At the r2SCAN level, a nearest-neighbor V_N–P_N pair in gallium nitride (charge +3, Cs symmetry, local vibrational mode: the 3rd highest of 3, in a phonon gap) shows a proportion of the vibrational mode's kinetic energy localised on the phosphorus of the defect of 0.68, a fraction of the mode's kinetic energy on a Ga atom 2.18 Å from the defect's P atom of 0.09, a kinetic energy fraction of the mode localized on the larger contributor of the 2 Ga neighbors at 2.25 Å from the defect P of 0.07, a fraction of the mode's kinetic energy on a Ga atom 2.20 Å from the defect's P atom of 0.06, a lower of the kinetic energy distribution (KED) fractions for the 2 gallium atoms 2.25 Å from the defect's phosphorus of 0.06 and a polar angle θ of the displacement relative to c (defect P) of 45 °.